First-principles data

tetragonal Ag3In2Sn in P4/mmm, Hg-for-In substitution (Hg_In), 1 out of 8 by DFT-r2SCAN → N(E) within ~0.4 eV of EF 0.317 states/eV per atom
monoclinic SnPtS2Se2 in P2/m, two-dimensional crystal, 1-layer slab by r2SCAN+D3(BJ) → ΔHf -0.43 eV/atom
orthorhombic ordered Hf0.75Zr0.25Al3 in Amm2 by MACE-MPA-0 (machine-learned potential) → isotropic shear modulus μ (Hill approximation) 81.03 GPa, Young's modulus (Voigt–Reuss–Hill average) 198.7 GPa, maximum zone-centre vibrational frequency of the computational cell 380.6 cm^-1, mixing energy relative to ZrAl3 and HfAl3 in the I4/mmm structure -0.166 meV/atom, Poisson's ratio (Voigt–Reuss–Hill average) 0.226, polycrystalline P-wave velocity 6.274 km s⁻¹
ScGaN2 in R-3m, neutral Ga-on-Sc antisite, 28-atom cell, from the pure elements by MS2 (remark: doubtful: it includes the strain energy of another functional's geometry) → formation energy E_f 3.83 eV